First-principles data

Compound; Symmetry; Case; Functional; Remark; Result
Ru₂Ti₃; P4/mmm; -; HSE12; -; DOS near E_F (about ±0.2 eV) 0.329 states/eV per atom
Sr2Ag2In; P4/mbm; (101) surface, 9.4 Å film; LDA; -; DOS near E_F (about ±0.2 eV) 0.629 states/eV per atom
Y2ScAu; Imm2; (100) surface, 7.1 Å film; SCAN+rVV10; -; DOS near E_F (about ±0.2 eV) 1.044 states/eV per atom
FePrSi; P4/nmm; -; PBEsol; -; "DOS near E_F (about ±0.2 eV) 2.288 states/eV per atom; spin polarization near the Fermi level 63.26 %; maximum spin magnetic moment on a single atom 1.905 μ_B"
CoIn₂; Fddd; (010) surface plane, 9.4 Å thick film; r2SCAN; -; "DOS near E_F (about ±0.2 eV) 0.435 states/eV per atom; spin polarization near the Fermi level -22.39 %; maximum spin magnetic moment on a single atom 1.445 μ_B"
In₄MnRh₅; P4/mmm; (110) surface plane, 6.7 Å thick film; HSE06; -; "DOS near E_F (about ±0.2 eV) 0.297 states/eV per atom; spin polarization near the Fermi level -0.73 %; maximum spin magnetic moment on a single atom 4.341 μ_B"
NiP₂Si; P3m1; (112̄0) surface plane, 8.6 Å thick film; HSE06; -; DOS near E_F (about ±0.2 eV) 0.226 states/eV per atom
Ca4Sb2N; I4/mmm; (100) surface, 11.8 Å film; PBEsol; -; DOS near E_F (about ±0.2 eV) 0.554 states/eV per atom
GeRu₃Si₂; P4/mmm; -; HSE06; -; DOS near E_F (about ±0.2 eV) 0.120 states/eV per atom
AlNi₇; I4/mmm; -; HSE06; -; "DOS near E_F (about ±0.2 eV) 0.245 states/eV per atom; spin polarization near the Fermi level -8.30 %; maximum spin magnetic moment on a single atom 1.006 μ_B"
Ca₂Cl₃O₂; C2/m; (010) surface plane, 10.0 Å thick film; PBEsol; -; DOS near E_F (about ±0.2 eV) 0.650 states/eV per atom
Ca₂IrZn₆; P3̄m1; -; vdW-DF-C09; doubtful; DOS near E_F (about ±0.2 eV) 0.339 states/eV per atom